Ga2MnGeTe5 (P3m1) / DFT (LDA) / calculated band-gap energy: 0.00 eV
WNBr, free-standing 2D crystal / DFT (PBE) (remark: doubtful) / vacuum work function: 5.19 eV